Computed values

Crystal	System	Functional	Remark	Result
decomposition of surface-bound NHNH to surface-bound NHN and hydrogen adatom on Mo(321)	-	harmonic transition-state theory on rev-vdW-DF2	this method missed its lab check on barriers	log10 of the rate constant of the forward reaction in s⁻¹ at 200 °C 3.9; log10 of the rate constant of the forward reaction in s⁻¹ at 300 °C 5.5; log10 of the rate constant of the forward reaction in s⁻¹ at 400 °C 6.7; common logarithm of the rate constant of the back reaction in s⁻¹ per site, at 300 °C and unit coverages 0.1; log10 of the reaction probability per gas-surface collision at 300 °C 0.0
Ge_2Si≡Ge• defect near the interface of SiO2 on unstrained Si0.25Ge0.75(001)	0.5 Å into the Si0.25Ge0.75 from interface 2, total charge 0, reaction: Ge• + H2 → Ge-H + H	r²SCAN	one path at one site in one model; the released atom ends up bonded, not free; the reactants have a lower arrangement; only H's modes are counted, with one too many at the saddle; the same calculation in HSE06 missed its lab check	zero-point energy contribution to the forward reaction barrier for hydrogen (¹H) -0.075 eV; zero-point energy correction to the forward activation energy, with deuterium -0.053 eV; ZPVE correction to the reverse reaction barrier with H -0.089 eV; zero-point energy correction to the reverse barrier for deuterium -0.063 eV; ZPE(final state) − ZPE(initial state), H isotope 0.014 eV; zero-point vibrational energy (ZPVE) correction to the energy of reaction, deuterium case 0.010 eV
gaseous YCp⁺	doublet, cation of: (cyclopentadienyl)yttrium	ωB97X-D3(BJ)	-	center-to-ligand Y-C separation 2.521 angstrom
Y in place of Hf paired with a vacancy of O at the 180° domain wall on (010) in polar orthorhombic (Pca21) HfO2	with the tetragonal pattern kept and the polar layers in register, charge +1, defect at (0, 0, 0) and (-0.25, -0.25, 0.25) of the non-polar parent's cell, 3-fold O site, one defect per 53 Å² of wall	LDA on r2SCAN+rVV10 geometries	not checked against measurements; the wall slides freely from some places; uncorrected for its images' field, which can attract the wall	binding energy of the defect to the domain wall, positive for attraction 1.329 eV
gas-phase dissociation Ti(NMe2)2(OH) → Ti(NMe2)2 + OH	-	B2GP-PLYP-D3(BJ)//ωB97X-D3(BJ)	not checked against measurements	bond cleavage energy at 0 K 5.31 eV
GaP	Cu hopping between interstitial positions, path: the lowest for long-range travel, charge +1	r²SCAN	not checked against measurements	minimum eigenvalue of ΔPij = Pij(saddle) − ⟨Pij(ground state)⟩, averaged over orientations, P being the elastic dipole tensor (positive for expansion) -0.8 eV; intermediate principal value of the saddle-point elastic dipole tensor relative to the orientation-averaged ground state (positive = expansive) -0.3 eV; highest principal value of the activation elastic dipole tensor (saddle point minus orientation-averaged ground state, positive for expansion) 0.2 eV
bare Ru(0001)	reaction benzotriazole → C6H4N3* + H* (by N-H scission), 1.01 nm² cell	rev-vdW-DF2//r2SCAN+rVV10	r2SCAN+rVV10 missed its lab check on barriers	Ea from the adsorbed state 0.71 eV; apparent activation energy relative to the separated reactants -2.02 eV
isolated slab with 6 metal-atom layers built from bulk P42/nmc ZrO2 in the (001) orientation	Miller indices referred to a 3.6 × 3.6 × 5.2 Å cell, 2 NH3 adsorbed per 26 Å² surface cell on each side	r2SCAN on r2SCAN+rVV10 geometries	not checked against measurements; it may have no barrier to the lower form; only metastable	surface energy γ (mean of both faces, relative to the crystal and free NH3 at 0 K) 0.40 J m-2; E_rel w.r.t. monoclinic P21/c bulk and NH3(g) at 0 K 187.5 meV per cation; adsorption energy per NH3 relative to the bare film (negative if favorable) -0.794 eV
amorphous Al2O3 with 7.2 OH groups/nm²	surface Al atom (bonded to 5 O, and to O of the adsorbate; 2.0 Å below the adsorbate-free surface's top heavy atom) beside intact adsorbed BuOH, θ = 0.90 nm⁻²	HSE06 ΔSCF on r2SCAN+rVV10 geometries	one small patch, and a learned potential made the glass; the surface is metastable, as it has a lower form	Al 2p3/2 binding energy shift relative to the substrate peak 0.78 eV
reaction of water with Ge(OH)2F-OSiH3 (SiGe oxide cluster model) that breaks the Ge–O bond in aqueous solution	associative reaction in pure water with 3 more waters included explicitly	r2SCAN-D4/SMD//B3LYP-D4	this method missed its lab check; in ωB97M-V/SMD it lies below a neighboring minimum, so is no barrier from that side	ΔG of TS2 vs. separated reactants (H transfer, 25 °C) -10.9 kJ mol⁻¹; G_rel of the 3rd TS (H transfer, T = 25 °C, zero at separated reactants) 1.2 kJ mol⁻¹
gas-phase reaction Si(iBu)(OMe)3 → SiH(OMe)3 + Me2C=CH2	-	r2SCAN-D4//PBE0-D3(BJ)	not checked against measurements	one-step enthalpic barrier at 298 K 279.8 kJ mol⁻¹
pristine TiN (100) facet	C atom (bonded to H, 2 C and Co; one of 2 alike) of intact adsorbed CoCp(CO)2, θ = 0.86 nm⁻²	RPBE ΔSCF on r2SCAN+rVV10 geometries	its lab check passed, but had no case like this; partly dissociated, with a bond stretched by over 18%	C 1s core-level binding energy relative to EF (calibrated against one experimental peak) 284.39 eV